Simulation summary

GGA-PBEsol predicts that ordered GaTe0.5S2.5 (space group P1, No. 1) has a shear modulus (Hill average) of 9.25 GPa, a Young's modulus (Hill average) of 24.04 GPa, a highest zone-centre vibration of the computed cell of 386.0 cm⁻¹, a Poisson's ratio (Hill average) of 0.299, a longitudinal speed of sound in a polycrystal of 3.042 km/s and a transverse speed of sound in a polycrystal of 1.630 km/s.
LDA+SOC predicts that YKFr2Cl6 (space group Fm-3m, No. 225) has a shear modulus (Hill average) of 9.76 GPa, a Young's modulus (Hill average) of 25.81 GPa, an elastic constant C11 of 58.15 GPa, an elastic constant C12 of 7.34 GPa and an elastic constant C44 of 4.47 GPa.
PET-MAD-S 1.6 (machine-learned potential) gives TaLiN2 (space group I-42d, No. 122) a shear modulus (Hill average) of 43.10 GPa, a Young's modulus (Hill average) of 110.0 GPa, an elastic constant C11 of 107.4 GPa, an elastic constant C12 of 53.42 GPa, an elastic constant C13 of 69.91 GPa and an elastic constant C33 of 156.8 GPa.
PET-OMat-S (machine-learned potential) gives RbCa2TaO5 (space group Immm) a shear modulus (Hill average) of 56.75 GPa, a Young's modulus (Hill average) of 144.8 GPa, a Poisson's ratio (Hill average) of 0.276, a longitudinal speed of sound in a polycrystal of 5.917 km/s, a transverse speed of sound in a polycrystal of 3.292 km/s and an elastic Debye temperature of 442.3 K.
MACE-MPA-0 (machine-learned potential) gives Al2Zn2Ba (space group P4/mmm, No. 123) a shear modulus (Hill average) of 29.56 GPa, a Young's modulus (Hill average) of 73.57 GPa, an elastic constant C11 of 82.16 GPa, an elastic constant C12 of 24.98 GPa, an elastic constant C13 of 35.55 GPa and an elastic constant C33 of 75.56 GPa.
GGA-PBEsol gives Zn4HgSeTe4 (space group R3m, No. 160) a shear modulus (Hill average) of 21.14 GPa, a Young's modulus (Hill average) of 55.54 GPa, an elastic constant C11 of 80.46 GPa, an elastic constant C12 of 34.35 GPa, an elastic constant C13 of 31.30 GPa and an elastic constant C33 of 92.76 GPa.
SevenNet-l3i5 (machine-learned potential) gives Ti4PdHg (space group P4/mmm) a shear modulus (Hill average) of 25.20 GPa, a Young's modulus (Hill average) of 71.01 GPa, an elastic constant C11 of 152.4 GPa, an elastic constant C12 of 113.7 GPa, an elastic constant C13 of 126.5 GPa and an elastic constant C33 of 134.7 GPa.
PET-MAD-S 1.6+D3(BJ) (machine-learned potential) gives CuAgK2Te2 (space group P-6m2, No. 187) a shear modulus (Hill average) of 18.69 GPa, a Young's modulus (Hill average) of 46.31 GPa, an elastic constant C11 of 80.53 GPa, an elastic constant C12 of 33.31 GPa, an elastic constant C13 of 12.64 GPa and an elastic constant C33 of 29.70 GPa.
PET-MAD-S 1.6 (machine-learned potential) predicts that Pb8SSe3Te4 (space group R-3m, No. 166) has a shear modulus (Hill average) of 21.59 GPa, a Young's modulus (Hill average) of 55.58 GPa, an elastic constant C11 of 71.66 GPa, an elastic constant C12 of 24.06 GPa, an elastic constant C13 of 35.53 GPa and an elastic constant C33 of 58.58 GPa.
GGA-PBEsol gives CsRbSe (space group P4/nmm, No. 129) a shear modulus (Hill average) of 4.63 GPa, a Young's modulus (Hill average) of 12.37 GPa, an elastic constant C11 of 20.09 GPa, an elastic constant C12 of 4.71 GPa and an elastic constant C13 of 8.86 GPa.
MACE-MPA-0 (machine-learned potential) gives Al4Ge (space group I4/m, No. 87) a shear modulus (Hill average) of 21.37 GPa, a Young's modulus (Hill average) of 58.42 GPa, an elastic constant C11 of 100.3 GPa, an elastic constant C12 of 62.28 GPa, an elastic constant C13 of 62.37 GPa and an elastic constant C33 of 86.81 GPa.
GGA-PBEsol gives Pb2SrK2Se4 (space group C2/m, No. 12) a shear modulus (Hill average) of 8.53 GPa, a Young's modulus (Hill average) of 22.32 GPa, a Poisson's ratio (Hill average) of 0.308, a longitudinal speed of sound in a polycrystal of 2.443 km/s and a transverse speed of sound in a polycrystal of 1.287 km/s.